Computed values

Crystal	Space group	Method	Net moment [μB per atom]
tetragonal YCrO4 (yttrium chromium oxide)	I41/a	r²SCAN+U	0.00
K2UW3O12	R-3m	r²SCAN+U	0.11
monoclinic C11H13CuNO6	P21	r²SCAN+rVV10	0.03
monoclinic CFe2P2Y2	C2/m	r2SCAN	0.00